Calculated properties

With DFT (PBEsol), we obtain for monoclinic H4NiO2Br2 (space group C2/m) a largest spin moment on one atom of 1.446 μB.
With hybrid DFT (HSE06), we obtain for spinel Ni2GeO4 (+1.5% uniaxial strain along [110]) a largest spin moment on one atom of 1.714 μB, an energy relative to the unstrained cell of 1.696 meV/atom and a uniaxial stress, positive in tension of 3.653 GPa. In the lab, unstrained Ni2GeO4 (spinel, Fd-3m) shows an ordered moment of 2.2 μB (for Ni, neutron diffraction).
Calculations on Mg4MnCd3S4Te4 (space group Cm) (+3% uniaxial strain along [010]) with TPSSh yield a largest spin moment on one atom of 4.442 μB.
Calculations on Cr2AgSe4 (space group Fd-3m) (spins up-up-down-down) with BEEF-vdW yield a largest spin moment on one atom of 2.857 μB and an energy relative to the parallel start of 108.1 meV per Cr atom.